With HSE06 ΔSCF on r²SCAN+rVV10 geometries, we obtain for a surface As atom (bonded to 2 Ga and In, and to F of the adsorbate; 0.6 Å below the adsorbate-free surface's top heavy atom) beside reacted XeF2 (split into Xe (with no bond to the surface), F (on Ga) and F (on As)) on clean In<sub>0.5</sub>Ga<sub>0.5</sub>As(110) surface (coverage 0.69 per nm²) (remark: its lab check passed, but had no case like this; the alloy is an ordered stand-in; its calibration, in a metal, may not carry over; other products may be lower) a core-level As 3d5/2 binding energy (from the vacuum level of the adsorbate-free surface, calibrated to one measured line) of 46.99 eV.
With PBEsol ΔSCF on r²SCAN+rVV10 geometries, we obtain for a surface As atom (bonded to 3 Ga, and to W of the adsorbate; 0.3 Å below the adsorbate-free surface's top heavy atom) beside the adsorbed product of the step WF6 → WF5* + F* on clean GaAs(110) surface (coverage 0.74 per nm²) (remark: its lab check passed, but had no case like this; its calibration, in a metal, may not carry over; the product may have lower forms; less sure, as electrons probably drifted into a level that the hole pulls down) a core-level As 3d5/2 binding energy (from the vacuum level of the adsorbate-free surface, calibrated to one measured line) of 46.00 eV.